{"compound": "Ca3CoFe12Ti16O48", "space_group": "P1", "method": "r2SCAN+U", "mean atomic volume [A^3/atom]": 10.5}
{"compound": "CdAl4O7", "space_group": "C2/c", "method": "DFT-r2SCAN", "incompressibility [GPa]": 140}